Calculated properties

intermetallic HfRhNiCu in Pmmm, +1.6% biaxial strain parallel to (001), zero out-of-plane strain | HSE06 | softest optical mode frequency at q = 0 (negative if unstable): 119.5 1/cm